1. Zn3Al2Sb2Te3 (C2): HSE06 hybrid DFT calculated least direct gap 2.19 eV
2. FeLaCaO4 (Aem2): r²SCAN+U largest atomic moment 3.86 μB, magnetisation 0.00 T, lead of parallel spins over the best other order -213 meV per magnetic atom
3. CaBiO2I (P21/m): HSE06 hybrid DFT calculated band gap 4.0 eV
4. Al3Rh4 (R-3): r2SCAN meta-GGA (remark: the magnetic order is undecided) largest atomic moment 0.32 μB, magnetisation 0.05 T, size of the spin polarisation at Fermi level 22 %, lead of parallel spins over the best other order 2 meV per magnetic atom
5. TiSc3As2S2 (P4/mmm): r2SCAN meta-GGA net magnetic moment 0.0 μB per atom
6. (As4S4)(SI2) (P1): r²SCAN+D4 net magnetic moment 0.0 μB per atom
7. La4LiB3N6 (Im-3m): DFT (PBE) volume 14 Å³ per atom
8. BaZn4SiP2 (P4/mmm): r2SCAN meta-GGA density 5.19 g/cm³, cohesive energy 2.87 eV/atom, states at Fermi level 0.124 per eV per atom
9. LiCoO2 (C2): HSE06 hybrid DFT calculated band gap 1.7 eV
10. K2C3O4F6 (C2/m): PBE0 formation energy -1.9 eV per atom
11. LiK4IO6 (C2/m): r2SCAN meta-GGA (remark: the crystal is unstable) energy to give off O2 1.63 eV per molecule
12. Pt5S2Br6 (Immm): r²SCAN with spin-orbit coupling spin splitting at the valence edge in r2SCAN 0.000 meV, Rashba coefficient of the valence edge in r2SCAN 0.00 eV Å, spin splitting at the conduction edge in r2SCAN 0.000 meV, Rashba coefficient of the conduction edge in r2SCAN 0.00 eV Å, valley splitting of the valence edge in r2SCAN 0.000 meV
13. IrNiBa2O6 (Fm-3m): r²SCAN+U calculated band gap 0.6 eV
14. BiSnK (P6_3mc): r²SCAN+rVV10 formation energy -0.3 eV per atom
15. BaCsSbSe4 (P2_1/m): DFT (PBE) density 4.28 g/cm³, energy above competing phases 6 meV/atom, cohesive energy 3.28 eV/atom
16. Ruddlesden-Popper Al2La2SrO7: r2SCAN meta-GGA calculated band gap 3.3 eV